DFT results

1. CoTi5Sb2 (space group I4/mcm, no. 140), -1.5% biaxial strain in the (100) plane: r2SCAN+rVV10 density of states N(E) averaged over approximately E_F ± 0.4 eV 1.136 states/eV per atom